Computed values

At the RPBE level, cubic BAs (space group F4̄3m, no. 216) ([100] compression with full transverse and shear relaxation) shows a true compressive stress (at 0.8% compressive strain) of 1.89 GPa, a true compressive stress (at 2% compressive strain) of 4.72 GPa, a true compressive stress (at 4% compressive strain) of 9.32 GPa, a true compressive stress (at 6% compressive strain) of 13.8 GPa, a true compressive stress (at 8% compressive strain) of 17.9 GPa and a true compressive stress (at 10% compressive strain) of 21.4 GPa.